First-principles data

crystal; case; theory; remark; shorter active H-O distance in the transition state [Å]; longer of the two reacting H-O distances at the TS [Å]; reacting Ir-O distance at the transition state, shortest of 3 [Å]; longest reacting Ir–O bond distance in the transition-state structure, of 3 [Å]
methylated amorphous SiO₂ with 2.8 × 10¹⁴ Si-CH₃/cm² and 1.4 × 10¹⁴ OH/cm² (SiOCH model); "reaction O-H* + Ir(acac)3 → O-Ir(acac)2* + Hacac (Ir(acac)3 = tris(acetylacetonato)iridium) at a full inhibitor layer of (dimethylamino)trimethylsilane (bound by SiMe3(NMe2) + H* → SiC3H9* + C2H7N; 0.7 per nm²), surface cell area 1.45 nm²"; r²SCAN+rVV10; "one patch of a glass that a learned potential made; the slab may have a lower form"; 1.00; 1.45; 2.03; 2.72